Simulation summary

r2SCAN with independent particles and HSE06's gap, where absorption reaches 1 per μm gives Pd$_2$K$_3$CsH$_4$ (P4/mmm) (gap: HSE06, wavelength: 589, thickness: 500) (remark: by direct transitions alone, 0.42 eV above the indirect gap) a photon energy at α = 1 × 10⁴ cm⁻¹ of 1.84 eV.
r2SCAN+rVV10 with independent particles and HSE06's gap, where absorption reaches 1 per μm gives vacancy-ordered double perovskite Cs2PtBr6 (Fm-3m) (gap: HSE06, wavelength: 589, thickness: 500) (remark: by direct transitions alone, 0.58 eV above the indirect gap) a photon energy at α = 1 × 10⁴ cm⁻¹ of 2.84 eV.
r2SCAN with independent particles and HSE06's gap, where absorption reaches 1 per μm gives LiBaAsP6 (P21/m) (gap: HSE06, wavelength: 589, thickness: 500) a photon energy at α = 1 × 10⁴ cm⁻¹ of 2.44 eV.
r2SCAN+rVV10 with independent particles and HSE06's gap, where absorption reaches 1 per μm predicts that AuCuCs$_2$Se$_6$ (C2) (gap: HSE06, wavelength: 589, thickness: 500) (remark: by direct transitions alone, 0.27 eV above the indirect gap) has a photon energy at α = 1 × 10⁴ cm⁻¹ of 1.62 eV.